DFT results

* Ta3Nb3CP5 [#155]: PET-OMat-S (machine-learned potential) (remark: doubtful: the cell and its end members may not have kept one structure) ΔH_mix relative to TaNbC2 (P-6m2) and TaNbP2 (P-6m2) 29.35 meV per atom
* TaNbCP [P-6m2]: PET-OMat-S (machine-learned potential) ΔH_mix relative to TaNbC2 (P-6m2) and TaNbP2 (P-6m2) 335.6 meV per atom